crystal; space group; method; remark; ΔHf [eV per atom]
ErTiFe11; Imm2; DFT (PBE); -; -0.09
Ce3Sn; Pm-3m; DFT (PBEsol); -; -0.39
HfZr2GeO8; P2/m; MACE-MPA-0+D3(BJ) (machine-learned potential); -; -3.13
ordered GeSe0.8Te0.2; C2/m; r2SCAN meta-GGA; -; -0.10
Au2GeS3; Imm2; DFT (PBEsol); -; -0.05
Mg2Ag3Zn; R-3m; MACE-MPA-0 (machine-learned potential); -; -0.14
YLuSi2O7; C2/m; DFT (PBE); -; -3.27
Ga3AlN3P; P3m1; PET-MAD-S 1.6 (machine-learned potential); -; -0.54
Ti3Ta2Rh4Cu; P4mm; DFT (PBEsol); -; -0.49
full-Heusler Ni2FeSi; -; MACE-MPA-0 (machine-learned potential); -; -0.24
CoRuCu; P3m1; MACE-MPA-0 (machine-learned potential); -; 0.21
ZrNb3N4; R-3m; DFT (PBEsol); doubtful: it includes the strain energy of another functional's geometry; -1.59
PdSi2; I4/mcm; WC; -; -0.18
Cs2SrPbCl6; P4/mmm; PET-OMAD-S (machine-learned potential); -; -1.93
ordered PbS0.25Se0.5Te0.25; Pm; r2SCAN+rVV10; doubtful: it includes the strain energy of another functional's geometry; -0.63
HfSnO4; P-4m2; SevenNet-0 (machine-learned potential); -; -2.53
Mn9FeGa16; R3m; DFT (PBE); -; -0.03
PbCa3O4; C2/m; DFT (PBE); -; -2.43
SnPbGe2; Pmm2; r2SCAN meta-GGA; doubtful: it includes the strain energy of another functional's geometry; 0.37
InGa2N3; C222; PET-OMat-S+D3(BJ) (machine-learned potential); -; -0.38
InAl2As3; P3m1; DFT (PBE); doubtful: it includes the strain energy of another functional's geometry; 0.10
ordered TaW0.5Mo0.5P2; Pmm2; DFT (PBEsol); -; -0.80
ordered Sn0.25Si0.75O2; C2; r2SCAN meta-GGA; doubtful: it includes the strain energy of another functional's geometry; -2.64
In4GaAlP6; P3m1; DFT-LDA; doubtful: it includes the strain energy of another functional's geometry; -0.27